[GAM] InNi5Sn2 (Cmmm) (remark: doubtful: it includes the strain energy of another functional's geometry): E_mix (ref. Ni5In3 and Ni5Sn3, both Cmmm) = -8.804 meV per atom
[PET-OMat-S (machine-learned potential)] InNi10Sn5 (Immm) (remark: doubtful: the cell and its end members may not have kept one structure): E_mix (ref. Ni5In3 and Ni5Sn3, both Cmmm) = -0.199 meV per atom